Simulation summary

Formula; Symmetry; Case; Theory; Remark; Defect formation energy [eV]
Rh₅Ba₂Ge₄; #69; neutral V_Rh (site 1 of 3), pure-element reservoirs, 33-atom supercell; DFT-r2SCAN; -; 1.77
Na₆S₂O₉; #139; neutral V_S, pure-element reservoirs, 34-atom supercell; SevenNet-l3i5+D3(BJ) (machine-learned potential); -; 13.74
BiPd₆O₈; #225; neutral V_Pd, pure-element reservoirs, 30-atom supercell; MACE-MPA-0 (machine-learned potential); -; 1.48
Ba3ScNb2O9; P-3m1; neutral Ba vacancy (site 2 of 2), 45-atom cell, from the pure elements; MS-PBEl; doubtful: it includes the strain energy of another functional's geometry; 2.35